Computed values

Task: estimate the r²SCAN result for ScAsS [P4/nmm, #129].
Answer: magnetic moment per atom 0.00 μB per atom

Task: estimate the r²SCAN result for Hf2ZrB2C2 [R-3m, #166].
Answer: magnetic moment per atom 0.00 μB per atom

Q: What does r2SCAN+rVV10 give for HfRhBi [Pnma]?
A: The magnetic moment per atom is 0.00 μB per atom.

Task: estimate the r²SCAN result for ZnAlON [Pca21, #29].
Answer: magnetic moment per atom 0.00 μB per atom

Task: estimate the r2SCAN+rVV10 result for MgAl3NOF12 [R3m, #160].
Answer: magnetic moment per atom 0.00 μB per atom

Q: What does HSE give for Cu4Ga4Si7P12Se4 [P1]?
A: The magnetic moment per atom is 0.00 μB per atom.

Q: What does r²SCAN give for HfZrRu2Te2 [P-4m2, #115]?
A: The magnetic moment per atom is 0.00 μB per atom.

Task: estimate the r²SCAN result for Mg2BN2Cl [R-3m, #166].
Answer: magnetic moment per atom 0.00 μB per atom

Task: estimate the HSE result for KLa2Ga3Ge5As4O2 [Pm, #6].
Answer: magnetic moment per atom 0.00 μB per atom

Task: estimate the r2SCANh result for Bi2Ti3O9 [P3c1].
Answer: magnetic moment per atom 0.00 μB per atom

Q: What does r²SCAN give for MgHf3C2N2 [R-3m, #166]?
A: The magnetic moment per atom is 0.00 μB per atom.

Task: estimate the r²SCAN result for Sr2Th5V8O32 [P-4].
Answer: magnetic moment per atom 0.00 μB per atom

Q: What does r2SCAN+rVV10 give for K9Na3CdBe5F24 [R3, #146]?
A: The magnetic moment per atom is 0.00 μB per atom.

Q: What does r²SCAN give for GdAu3O6 [P-1] (remark: the magnetic order is undecided)?
A: The magnetic moment per atom is 0.00 μB per atom.

Task: estimate the r2SCAN+rVV10 result for NaGaSb4 [Pc, #7].
Answer: magnetic moment per atom 0.00 μB per atom

Q: What does r²SCAN give for CaRu2O6 [P-31m]?
A: The magnetic moment per atom is 0.00 μB per atom.

Q: What does HSE give for Cs3Mo2N5 [R-3c, #167]?
A: The magnetic moment per atom is 0.00 μB per atom.

Q: What does r²SCAN give for AgCu2PSe4 [I-4]?
A: The magnetic moment per atom is 0.00 μB per atom.

Task: estimate the r2SCAN+U result for Ca2YFe3O9 [P21/c, #14].
Answer: magnetic moment per atom 0.00 μB per atom

Task: estimate the r²SCAN result for Na2Li2Ba5Pb2Sb4 [P-3m1].
Answer: magnetic moment per atom 0.00 μB per atom

Q: What does r2SCAN+U give for BiMnGeO5 [Pbam, #55]?
A: The magnetic moment per atom is 0.00 μB per atom.

Q: What does r²SCAN give for Mo3SBr3 [R-3]?
A: The magnetic moment per atom is 0.00 μB per atom.

Task: estimate the r²SCAN result for TbB2C2 [P4/mbm, #127] (remark: 4f moments left out).
Answer: magnetic moment per atom 0.00 μB per atom

Q: What does r2SCAN+rVV10 give for NaLiV2Mo2O12 [Cm, #8]?
A: The magnetic moment per atom is 0.00 μB per atom.

Task: estimate the r2SCAN+rVV10 result for Cd2PCl [I-42d, #122].
Answer: magnetic moment per atom 0.00 μB per atom

Q: What does HSE give for Cu3BSe4 [I-42m, #121]?
A: The magnetic moment per atom is 0.05 μB per atom.

Q: What does HSE give for KLi2P9 [P1, #1]?
A: The magnetic moment per atom is 0.00 μB per atom.

Q: What does GGA-PBEsol give for LiYSi [P63/mmc, #194]?
A: The magnetic moment per atom is 0.00 μB per atom.

Task: estimate the r²SCAN result for BaMgSn [P4/nmm, #129].
Answer: magnetic moment per atom 0.00 μB per atom

Task: estimate the r²SCAN result for Cd2In3 [I-43d, #220].
Answer: magnetic moment per atom 0.00 μB per atom

Q: What does r²SCAN give for GdFe3O6 [P21/c, #14]?
A: The magnetic moment per atom is 0.00 μB per atom.

Task: estimate the r²SCAN result for Ta3Be2GaC [Fd-3m, #227].
Answer: magnetic moment per atom 0.00 μB per atom